First-principles data

At the DFT-r2SCAN level, GeSi2 in I-4m2 (-1.2% uniaxial strain along [001]) shows a theoretical direct gap E$_g$,dir of 0.630 eV.
At the DFT-HSE06 level, Ge$_2$TeSe$_4$S$_2$ in C2, No. 5 (under uniaxial strain of -1% in the [010] direction) (remark: doubtful) shows a theoretical direct gap E$_g$,dir of 1.147 eV.
According to DSH, TlPbGaF$_6$ in P3, No. 143 has a theoretical direct gap E$_g$,dir of 7.398 eV.
At the HSEsol level, CdAl$_2$O$_4$ (cadmium aluminum oxide) in P$\bar{4}$2m, No. 111 (at the lattice parameters of CdGa$_2$O$_4$) shows a theoretical direct gap E$_g$,dir of 3.722 eV.
At the r²SCANh level, GaAl2NP2 in P3m1 shows a theoretical direct gap E$_g$,dir of 1.023 eV.
According to SOGGA11, Fr$_2$LuInI$_6$ in Fm$\bar{3}$m, No. 225 has a theoretical direct gap E$_g$,dir of 3.716 eV.
At the mBEEF level, Na$_3$TeF in Pm$\bar{3}$m, No. 221 shows a theoretical direct gap E$_g$,dir of 3.556 eV.
At the DSH level, AlGa$_2$PSb$_2$ in I$\bar{4}$m2, No. 119 shows a theoretical direct gap E$_g$,dir of 1.270 eV.
At the TM level, RbCdBiF$_6$ in P312, No. 149 shows a theoretical direct gap E$_g$,dir of 4.658 eV.
At the DFT-HSE06 level, RbLuS$_2$ in P6$_3$/mmc, No. 194 (at the lattice parameters of RbScS$_2$) shows a theoretical direct gap E$_g$,dir of 3.911 eV.
At the GLLB-SC level, Al2GaInP2Sb2 in No. 3 ((001) plane strained biaxially by +2.4%, remaining dimensions unchanged) shows a theoretical direct gap E$_g$,dir of 0.677 eV.
According to r²SCAN+SOC, In$_4$AlGaP$_2$As$_4$ in Cm, No. 8 (+1.5% biaxial strain parallel to (001), zero out-of-plane strain) has a theoretical direct gap E$_g$,dir of 0.351 eV.
At the WC level, MgHgSe2 in P-4m2 (+2.4% biaxial strain in the (001) plane) shows a theoretical direct gap E$_g$,dir of 0.601 eV.
At the DFT-PBEsol level, cubic spinel cadmium indium oxide (under biaxial strain of +1.2% in the (111) plane) shows a theoretical direct gap E$_g$,dir of 0.970 eV.
According to TASK, CuSiAsS in R3m has a theoretical direct gap E$_g$,dir of 1.132 eV.
At the PBE0-1/3 level, VIrGe in F$\bar{4}$3m, No. 216 (at the lattice parameters of VCoGe) shows a theoretical direct gap E$_g$,dir of 3.417 eV.